Simulation summary

formula  space group  theory  result
Cs4(HSeO4)2(H3AsO4)(SeO4)  P21, no. 4  r²SCAN  Cs 5p electron count per atom (filled states) 6.0; mean energy of the filled cesium 5p states measured from the valence band edge -5.48 eV; H 1s electron count per atom (filled states) 0.4; mean energy of the filled hydrogen 1s states measured from the valence band edge -6.97 eV; As 4s electron count per atom (filled states) 0.6; mean energy of the filled arsenic 4s states measured from the valence band edge -9.36 eV
Sr2Cu2CoO2Se2  I4/mmm, no. 139  r²SCAN  Cu 3d electron count per atom (filled states) 9.8; mean energy of the filled copper 3d states measured from the valence band edge -2.10 eV; Co 3d electron count per atom (filled states) 7.3; mean energy of the filled cobalt 3d states measured from the valence band edge -2.31 eV; O 2p electron count per atom (filled states) 5.3; mean energy of the filled oxygen 2p states measured from the valence band edge -3.54 eV
V2Pd8In  C2/m  r²SCAN  In 5p electron count per atom (filled states) 2.1; occupied In 5p band center relative to the Fermi level -3.62 eV
CsKAuP  P21/m, no. 11  r²SCAN+rVV10  P 3p electron count per atom (filled states) 4.5; mean energy of the filled phosphorus 3p states measured from the valence band edge -1.76 eV